Simulation summary

According to rev-vdW-DF2, an ordered monolayer of the thiol C12H23F3S (R-SH → RS* + ½ H2, R = 12,12,12-trifluorododecyl) on uncoated TiN(100) substrate (3.2 molecules/nm², 2 per cell) (remark: this kind of calculation missed its lab check) has a height of the monolayer's topmost atom above that of the uncoated surface, excluding hydrogen atoms of 12.1 Å.
According to PBEsol on r²SCAN geometries, amorphous Ru72B28 with one added Zn atom (starting positions at the largest voids, after relaxation, mean over sites) (remark: not checked against measurements; a learned potential made the glass) has an E_sol (ref. bulk Zn) of 0.81 eV.
According to r²SCAN, an O atom (neighbours In at 2.21 Å (which has 6 O), In at 2.28 Å (6 O), In at 2.30 Å (5 O), In at 2.32 Å (4 O); 2.46 Å from the defect) at an O vacancy with one H 3.3 Å away (charge 0; as H on metal; the missing O was bonded to 3 In; the metals nearest to the vacant site are In at 1.6 Å, In at 2.1 Å, In at 2.4 Å, In at 3.1 Å and In at 3.8 Å) in amorphous In2O3 (remark: a learned potential made the glass; this form is never the stable one in HSE06) has a local s spin magnetization inside the PAW sphere of 0.005 electrons and a n_p↑ − n_p↓ within the atomic PAW sphere of 0.055 electrons.
At the r²SCAN molecular dynamics level, one impact of a neutral 25 eV He atom on restructured variant of non-crystalline Si3N4 carrying both NH and F (at normal incidence onto a 0 K slab, aimed 0.1 Å from the highest Si, flight line 0.69 Å from F (0.6 Å above the top) and 0.10 Å from Si (0.8 Å below the top), depth below the top host atom, heights above it negative) (remark: one trajectory, not a mean; a learned potential made the glass) shows a ΔPE at 0.4 fs of 0.01 eV, a ΔPE at 2.2 fs of 0.08 eV, a ΔPE at 4.1 fs of 1.06 eV, a ΔPE at 6.1 fs of 8.23 eV, a ΔPE at 7.1 fs of 11.72 eV and a ΔPE at 8.7 fs of 6.61 eV.
According to rev-vdW-DF2, an ordered monolayer of C6H6O (R-OH → RO* + H*, R = phenyl, H* on a surface anion) on uncoated AlN(10-10) substrate (2.59 molecules/nm², 2 per cell) (remark: this kind of calculation missed its lab check; such tilts were far too large) has a mean θ_tilt (tail axis to surface normal) of 64.5 °.
According to HISS, a copper-site vacancy in cuprite Cu2O (spin state with total moment 1 μB for defect charge 0 and 0 μB for defect charge -1, metastable form of the defect at charge 0) (remark: this method missed its lab check) has a charge-state transition level (0/1-) referenced to the VBM of 0.48 eV and a charge-state transition level (0/1-) under the CBM of 2.37 eV.
According to HSE06 on r²SCAN geometries, InN (hexagonal, P63mc) with 6.25% Te occupancy on the N site (2.0×10²¹ cm⁻³) (periodically doped with neutral impurities, r2SCAN cell parameters from before doping, excluding SOC) (remark: not checked against measurements) has an rms electron–defect scattering matrix element of the dopant multiplied by supercell volume Ω, for q = 0.55 Å⁻¹ at 1.44 eV from the conduction band edge of 89 eV Å³.
According to ωB97X-D3(BJ), the reactant complex of the gas-phase protolysis Al(OH)Cl2 + H2O → Al(OH)2Cl + HCl (singlet) has a H-Cl internuclear distance for the bond formed in going from reactants to products of 2.86 Å and a MBO(H–Cl) for the bond formed during the reaction of 0.00.